Computed values

the gas-phase reaction ZnCl(OSiH3) → Zn(OSiH3) + Cl was studied in ωB97M-V//PBE0-D3(BJ), where its bond dissociation enthalpy (BDE) at 298 K equals 437.0 kJ/mol, its reaction Gibbs free energy at 298 K and 1 bar equals 397 kJ/mol, its reaction Gibbs free energy at 500 K and 1 bar equals 370 kJ/mol and its reaction Gibbs free energy at 700 K and 1 bar equals 342 kJ/mol.
the gas-phase reaction Ir(hfac)(chd) → Ir(chd) + hfac (chd: 1,3-cyclohexadiene, hfac: hexafluoroacetylacetonato) was studied in r2SCAN-D4//PBE0-D3(BJ) (remark: not checked against measurements), where its bond dissociation enthalpy (BDE) at 298 K equals 529.1 kJ/mol.